formula & space group & case & method & remark & result \\
\hline
TaN & P$\bar{6}$m2 & freestanding NW (wire axis ∥ [0001], D = 0.62 nm), 8 atoms per repeat, as Ta4N4, 300 K, current along the wire & r2SCAN meta-GGA & not checked against measurements; partly reconstructed from the ideal cut; magnetic here, unlike the bulk, perhaps spuriously & ballistic-limit conductance (chemical potential shift Δμ = -0.2 eV) 2.03 G₀; ballistic-limit conductance (chemical potential shift Δμ = -0.1 eV) 2.00 G₀; ballistic-limit conductance (chemical potential shift Δμ = +0.1 eV) 2.03 G₀; ballistic-limit conductance (chemical potential shift Δμ = +0.2 eV) 2.82 G₀ \\
AlMe2Cl adsorbed on Si(111), with one OH on each top Si atom & - & coverage 0.87 per nm², intact & ωB97M-V//r²SCAN+rVV10 & not checked against measurements; an idealized termination & E(adsorbate/surface) − E(surface) − ½E([AlMe2Cl]2) -0.82 eV \\